DFT results

Th-Ni-Sn compound Th3Ni3Sn4 (I-43d)
functional: r²SCAN
compression modulus: 101 GPa

La2ScPt7P3 (I-4m2)
functional: r²SCAN
compression modulus: 167 GPa

CaCu3O4 (calcium copper oxide) (Cmmm)
functional: r²SCAN
compression modulus: 111 GPa

NdIrSi (neodymium iridium silicide) (P213)
functional: r²SCAN
compression modulus: 130 GPa

Mg-Ag compound Mg7Ag2 (P-3m1)
functional: r²SCAN
compression modulus: 49 GPa

V-Co-Al compound V2CoAl (I4/mmm)
functional: r²SCAN
compression modulus: 181 GPa

TbCo2Ge2 (I4/mmm)
functional: r²SCAN
compression modulus: 124 GPa

CuMnSb2Se5 (Cmc21)
functional: r2SCAN+rVV10
compression modulus: 29 GPa

B4InO7 (Pmn21)
functional: r²SCAN
compression modulus: 144 GPa

W-Pt-In compound WPt9In2 (P4/mmm)
functional: r²SCAN
compression modulus: 235 GPa

Y-Ag-Au compound Y5Ag4Au (P4/mmm)
functional: r²SCAN
compression modulus: 76 GPa

Mg-Ni-Pd compound Mg5NiPd4 (P4/mmm)
functional: r²SCAN
compression modulus: 104 GPa